First-principles data

N segregant at the coincidence interface between Cu(111) and β-Si₃N₄(0001), one solute atom per 0.50 nm², matched at 9:1 surface cells, rotated by 0°, Si3N4 strained by -0.3% and -0.3%
functional: r2SCAN meta-GGA
remark: this method missed its lab check; an idealized interface, with no sites tried inside the Si3N4; may not be fully relaxed; the conductor would break within itself first; the fracture surfaces are metastable; includes a transfer of charge that parted faces wouldn't have
Rice-Wang ΔW_sep per solute, solute retained on the cleaved Si₃N₄ surface (< 0 embrittling): 0.76 eV
solute effect on work of separation, ΔW_sep per unit area, solute on the Si₃N₄ cleavage surface: 0.24 J/m²

Pd at the Σ3 (111)[1-10] symmetric tilt grain boundary in bcc Mo, one solute atom per 0.69 nm²
functional: DFT (PBEsol)
remark: only its sign in r2SCAN was checked against measurements
free-surface minus interface segregation energy per solute atom (Rice-Wang, negative = embrittling), with the solute at its as-cleaved surface site: -0.30 eV

B at the Ru(0001)/TiN(111) coincidence interface with N-terminated TiN, one solute atom per 1.01 nm², matched at 16:13 surface cells, rotated by 13.9°, TiN strained by 0.3% and 0.3%
functional: DFT (PBEsol)
remark: the same calculation in r2SCAN missed its lab check; an idealized interface, with no sites tried inside the TiN
Rice-Wang ΔW_sep per solute, solute retained on the cleaved TiN surface (< 0 embrittling): -2.24 eV

Si at the Σ13 (31-40)[0001] symmetric tilt grain boundary in hcp Ru, one solute atom per 0.83 nm²
functional: RPBE
remark: only its sign in r2SCAN was checked against measurements; the host has moments that may be an artifact
change in ideal work of separation per segregant atom, Rice-Wang thermodynamic model, segregant at its most favourable site on either fracture surface (negative if embrittling): -0.35 eV

Cl solute at the Σ13 (510)/[001] symmetrical tilt grain boundary of fcc Cu, one solute atom per 0.98 nm²
functional: RPBE
remark: only its sign in r2SCAN was checked against measurements
free-surface minus interface segregation energy per solute atom (Rice-Wang, negative = embrittling), with the solute at its as-cleaved surface site: -2.59 eV

interfacial hydrogen interstitial in coincidence-matched Al₃Sc(111)/TiN(111) with the TiN slab terminated by N, one solute atom per 0.87 nm², matched at 1:4 surface cells, rotated by 0°, TiN strained by -3.4% and -3.4%
functional: RPBE
remark: the same calculation in r2SCAN missed its lab check; an idealized interface, with no sites tried inside the TiN; the conductor would break within itself first
Rice-Wang ΔW_sep per solute, solute retained on the cleaved TiN surface (< 0 embrittling): -1.34 eV

Co at the coincidence interface of Ir(111) with Si-terminated 3C-SiC(111), one solute atom per 0.77 nm², matched at 4:3 surface cells, rotated by 30°, SiC strained by 1.9% and 1.9%
functional: RPBE
remark: the same calculation in r2SCAN missed its lab check; an idealized interface, with no sites tried inside the SiC; the conductor would break within itself first; includes a transfer of charge that parted faces wouldn't have
Rice-Wang ΔW_sep per solute, solute retained on the cleaved SiC surface (< 0 embrittling): 0.28 eV

substitutional P on Si sites at the (110) twin boundary of MnP-type NiSi, one solute atom per 0.68 nm²
functional: r2SCAN meta-GGA
remark: not checked against measurements; the fracture surfaces are metastable
free-surface minus interface segregation energy per solute atom (Rice-Wang, negative = embrittling), with the solute at its as-cleaved surface site: -0.70 eV
segregation-induced change in ideal work of fracture per unit area, solute staying at its as-cleaved site: -0.16 J/m²
free surface segregation energy E_seg (bulk NiSi substitutional reference, solute not moved from its as-cleaved site, exothermic negative): -0.80 eV

carbon at the coincidence-lattice interface of copper (111) with the tantalum-terminated (0001) face of WC-type TaN, one solute atom per 0.66 nm², matched at 4:3 surface cells, rotated by 30°, TaN strained by -0.6% and -0.6%
functional: r2SCAN meta-GGA
remark: this method missed its lab check; an idealized interface, with no sites tried inside the TaN; the two sides sheared, so it depends on the coverage; the host has moments that may be an artifact; the conductor would break within itself first
Rice-Wang ΔW_sep per solute, solute retained on the cleaved TaN surface (< 0 embrittling): -0.90 eV
solute effect on work of separation, ΔW_sep per unit area, solute on the TaN cleavage surface: -0.22 J/m²

O at the Σ5 (310)[001] symmetric tilt grain boundary in fcc Ir, one solute atom per 0.94 nm²
functional: DFT (PBEsol)
remark: only its sign in r2SCAN was checked against measurements
free-surface minus interface segregation energy per solute atom (Rice-Wang, negative = embrittling), with the solute at its as-cleaved surface site: -1.87 eV

P at the coincidence-type interphase boundary between (111)-oriented Cu and (0001)-oriented, Ta-terminated trigonal Ta₂N, one solute atom per 0.72 nm², matched at 13:9 surface cells, rotated by 13.9°, Ta2N strained by -1.2% and -1.2%
functional: DFT (PBEsol)
remark: the same calculation in r2SCAN missed its lab check; an idealized interface, with no sites tried inside the Ta2N; the conductor would break within itself first
ΔW_sep per solute atom (Rice-Wang), solute on the Cu fracture surface, negative for embrittlement: 0.00 eV

Cu substituting for Al at the coincidence interface of RuAl(110) with Ti-terminated TiN(111), one solute atom per 1.64 nm², matched at 13:21 surface cells, rotated by 11.3°, TiN strained by 1.7% and -1.2%
functional: RPBE
remark: the same calculation in r2SCAN missed its lab check; an idealized interface, with no sites tried inside the TiN; the conductor would break within itself first
Rice-Wang ΔW_sep per solute, solute retained on the cleaved TiN surface (< 0 embrittling): 1.30 eV

S solute at the Cu(111)∥BLG coincidence-lattice interface, one solute atom per 0.66 nm², matched at 12:13 surface cells, rotated by 16.1°, graphene strained by -1.5% and -1.5%
functional: rev-vdW-DF2
remark: the same calculation in r2SCAN missed its lab check; an idealized interface, with no sites tried inside the graphene
Rice-Wang cohesion enhancement per segregant atom on the graphene fracture face (negative values indicate embrittlement): 3.22 eV

P substituting for Si at the coincidence interface of tetragonal WSi₂(110) with Ti-terminated TiN(111), one solute atom per 0.71 nm², matched at 4:9 surface cells, rotated by 0.2°, TiN strained by 1.2% and 0.4%
functional: r2SCAN meta-GGA
remark: this method missed its lab check; an idealized interface, with no sites tried inside the TiN; the conductor would break within itself first
Rice-Wang ΔW_sep per solute, solute retained on the cleaved WSi₂ surface (< 0 embrittling): 0.12 eV
solute effect on work of separation, ΔW_sep per unit area, solute on the WSi₂ cleavage surface: 0.03 J/m²

S substituting for Co at the Σ9 (221)[1-10] symmetric tilt grain boundary in fluorite CoSi2, one solute atom per 1.27 nm²
functional: DFT (PBEsol)
remark: not checked against measurements
change in ideal work of separation per segregant atom, Rice-Wang thermodynamic model, segregant at its most favourable site on either fracture surface (negative if embrittling): -2.23 eV

Nb-decorated Mo(110)–bcc Ta(110) coincidence interface, one solute atom per 0.63 nm², matched at 9:8 surface cells, rotated by 19.5°, Ta strained by 1.1% and 1.1%
functional: r2SCAN meta-GGA
remark: this method missed its lab check; an idealized interface, with no sites tried inside the Ta; an atom of the conductor has entered the other material
ΔW_sep per solute atom (Rice-Wang), solute on the Mo fracture surface, negative for embrittlement: -0.27 eV
solute-induced change in work of separation, with the solute on the Mo side after fracture: -0.07 J/m²